Computed values

## atomic H adsorbed on Ru/Si-terminated CsCl-type RuSi(110) precovered with 6.2 CO per nm², 0.97 nm² surface supercell
rev-vdW-DF2 results
nearest surface Ru distance from adsorbate H: 1.64 Å

## atom of hydrogen bound to the aluminum-terminated (100) face of RuAl already covered with 5.6 chlorine atoms per square nanometer, 1.07 nm² surface supercell
rev-vdW-DF2 results
remark: the search may have missed a lower arrangement of the layer
nearest surface Ru distance from adsorbate H: 1.65 Å